KNiSbO4 in #5 / Meep, on r²SCAN+U with the gap of HSE06 / wire-grid polarization extinction ratio (PER) at 193 nm 13.4 dB / wire-grid pass-axis transmission (193 nm) 47 %
PrRhIn4 in #63 / Meep, on r²SCAN+rVV10 / wire-grid polarization extinction ratio (PER) at 193 nm 12.6 dB / wire-grid pass-axis transmission (193 nm) 29 %
Bi3Te4 in R-3m / Meep, on r²SCAN / wire-grid polarization extinction ratio (PER) at 193 nm 12.5 dB / wire-grid pass-axis transmission (193 nm) 29 %
Ba2LuBiO6 in R-3 / Meep, on r²SCAN with the gap of HSE06 / wire-grid polarization extinction ratio (PER) at 193 nm 1.2 dB / wire-grid pass-axis transmission (193 nm) 91 %
Ho2Ir2Al in #71 / Meep, on r²SCAN / wire-grid polarization extinction ratio (PER) at 193 nm 20.8 dB / wire-grid pass-axis transmission (193 nm) 28 %
Na2Zn2Al in #71 / Meep, on r²SCAN / wire-grid polarization extinction ratio (PER) at 193 nm 0.2 dB / wire-grid pass-axis transmission (193 nm) 20 %